Ta2AsP (space group Imm2), (010) surface, 5.1 Å film; PBEsol; workfunction: 4.59 eV
ordered Ta0.5Nb0.5N(11-20) slab (space group P-6m2, hexagonal), 8.9 Å thick; PBEsol; workfunction: 4.05 eV
Y2InCu (space group P4/mmm, tetragonal); PBEsol; volume per atom: 23.3 A^3/atom
orthorhombic lanthanum gallium oxide; PBEsol; unit cell dimension a: 5.501 Å; length of lattice vector b: 7.771 Å; c lattice constant: 5.502 Å; theoretical density: 7.248 g/cm3; mean distance to the closest neighbouring atom: 2.064 Å; smallest interatomic separation: 1.981 Å [lab value: a = 3.89 Å (pseudocubic, pseudocubic cell, on the paper's own axes), density 7.208 g/cm³ (perovskite, from unit-cell volume)]
Ba2TiTaO6 (space group Cmmm, orthorhombic), F atom occupying an O lattice site (F_O) (next to 2 Ti), sublattice concentration 1/18; PBE (remark: doubtful: it includes the strain energy of another functional's geometry); substitution energy: -0.11 eV
YSc3Al2N6 (space group P3m1, trigonal); r²SCAN; unit cell dimension a: 3.142 Å; c lattice constant: 15.30 Å
ordered In0.8Al0.2P (space group R3m, rhombohedral); PBE; conduction-band effective mass: 0.07 m0
palladium(110) slab (space group Fm-3m, cubic), 9.6 Å thick; LDA (remark: doubtful: it includes the strain energy of another functional's geometry); γ_surf: 2.21 J/m^2 [lab value: Pd (fcc, Fm-3m): mean surface energy 2.1 J/m²]
ordered InSb0.5As0.5 (space group P-4m2, tetragonal), (001) biaxial strain, ε_∥ = +2%; SCAN (remark: doubtful: the k-points may have missed a band edge, or a crossing of bands); computed energy separation between the highest filled and lowest empty states: 0.055 eV
Cd3Se2Te (space group P3m1), neutral Cd vacancy (site 4 of 6), 36-atom cell; PBEsol (remark: doubtful); total spin magnetic moment of the cell: 0.141 μ_B; largest atomic spin magnetic moment: 0.013 μ_B
CdHgZn2S4 (space group R3m, rhombohedral), P atom occupying a S lattice site (P_S) (next to 1 Hg and 3 Zn), 6.25% P doping; PBEsol; unit cell dimension a: 3.934 Å; c lattice constant: 39.42 Å; average distance from the dopant site to its 4 nearest neighbors: 2.346 Å; ΔV_atom/V_atom: -0.239 %
Pb3Sn2SSe4 (space group R3m, rhombohedral); r²SCAN; unit cell dimension a: 4.291 Å; c lattice constant: 52.96 Å
silicon(IV) oxide (space group P2_12_12_1, orthorhombic); HSE06@PBE; computed largest eigenvalue gap in the neighborhood of the Fermi level: 7.410 eV; computed energy separation between the highest filled and lowest empty states: 7.410 eV [lab value: SiO2 (quartz, P3121): band gap 9.0 eV (approximate)]
Bi3SbS2Te4 (space group Cm, monoclinic); SevenNet-0+D3(BJ) (machine-learned potential); VRH shear modulus G: 12.94 GPa; VRH-averaged elastic modulus E: 35.21 GPa; polycrystalline Poisson's ratio ν (Hill average): 0.361
CdS (space group P63/mmc), (11-20) surface, 11.5 Å film; HSEsol; computed band gap: 2.26 eV [lab value: bulk CdS (hexagonal): band gap 2.5 eV (direct, bulk)]
HfVB4 (space group Immm); MS2 (remark: doubtful: it includes the strain energy of another functional's geometry); mixing energy relative to HfB2 and VB2 in the P6/mmm structure: 68.50 meV atom⁻¹
Hf2ZrCN2 (space group Imm2, orthorhombic); PBEsol; volume per atom: 11.8 A^3/atom
ZrTi2N3(10-10) slab (space group P-3m1, trigonal), 5.4 Å thick; rev-vdW-DF2; workfunction: 4.24 eV
ordered Ta0.5Nb0.5(010) slab (space group Cmmm, orthorhombic), 18.6 Å thick; PBE; workfunction: 4.79 eV
α-quartz germanium(IV) oxide(0001) slab, 13.3 Å thick; PBEsol; ionization energy: 8.34 eV
niobium monophosphide(110) slab (space group I4_1md, tetragonal), 3.5 Å thick; PBEsol0; workfunction: 4.27 eV
copper monoiodide (space group P3m1, trigonal), Te atom occupying an I lattice site (Te_I) (site 3 of 6), 16.7% Te doping; PBEsol+D3(BJ); computed largest eigenvalue gap in the neighborhood of the Fermi level: 0.613 eV; computed energy separation between the highest filled and lowest empty states: 0.000 eV [lab value: undoped CuI (sphalerite, F-43m): band gap 3.06 eV (298 K)]
La3YAl4O12 (space group Im-3m, cubic); PBE; formation energy per atom: -3.28 eV atom⁻¹
LuYIr6B2C2 (space group P-6m2, hexagonal); PBE; formation energy per atom: -0.27 eV atom⁻¹
Au3Cu3Sn5Bi (space group P3m1, trigonal); rSCAN; density of states within about 0.4 eV of the Fermi energy: 0.347 states/eV per atom
FeNiB2 (space group Pmc21), (010) surface, 7.9 Å film; r²SCAN (remark: doubtful); density of states within about 0.2 eV of the Fermi energy: 0.744 states/eV per atom
fcc titanium(001) slab, 12.3 Å thick; WC; density of states within about 0.2 eV of the Fermi energy: 2.090 states/eV per atom
aluminium nitride, film, in (10-10) orientation,, thickness ~8 Å, B replacing the outermost Al atoms; r²SCAN; computed minimum direct band gap: 3.752 eV
LaNiZnSi (space group Cmmm), (100) surface, 6.2 Å film; PBE; γ_surf: 1.13 J/m^2
LaSi2TaO8(100) slab (space group I-4m2, tetragonal), 10.3 Å thick; PBEsol; γ_surf: 0.49 J/m^2
ordered Ga1.5Al0.5S3 (space group Cm, monoclinic); PBE+D3 (remark: doubtful: it includes the strain energy of another functional's geometry); formation energy per atom: -0.84 eV atom⁻¹
zirconium(III) nitride(10-10) slab (space group P6_3/mmc, hexagonal), 5.5 Å thick; r²SCAN; γ_surf: 2.09 J/m^2